DFT results

Task: estimate the r²SCAN on r²SCAN+rVV10 geometries result for the 6-cation-layer rutile (P42/mnm) TiO2(110) slab in vacuum (2×1 cell, bare, doped with 1 Ge for Ti per 38 Å² cell, dopants in the second cation layer) (remark: not checked against measurements).
Answer: solution energy (taking up rutile GeO2 and giving off rutile TiO2) 0.284 eV per Ge and change on doping in the vacuum-level step (face near the dopants minus far face) -0.02 eV

Task: estimate the r²SCAN on r²SCAN+rVV10 geometries result for a Pca2_1 Hf0.5Zr0.5O2 (111) slab in vacuum (6 cation layers) (polar axis c, Hf and Zr in alternate planes, with 1 × (OH⁻ added on the positive face and H⁺ added on the negative face), doped with 1 Ge for Hf per 45 Å² cell, dopants in the outermost cation layer at the polarization's positive face) (remark: not checked against measurements).
Answer: solution energy (taking up rutile GeO2 and giving off monoclinic HfO2) 0.371 eV per Ge